When AlCo$_3$MoV$_3$ [#187] (on the lattice of Ti3MoCo3Al) is calculated with vdW-DF-C09, the average DOS within approximately ±0.2 eV of the Fermi level is 1.284 states/eV per atom.
We ran TM on Pd$_5$Co [#189] (spins up-up-down) and found that its average DOS within approximately ±0.4 eV of the Fermi level is 1.339 states/eV per atom, its spin polarization around the Fermi energy is -14.31 %, its maximum local spin moment is 2.254 μB and its energy referenced to the solution from a parallel initial spin alignment is 55.05 meV per Co atom.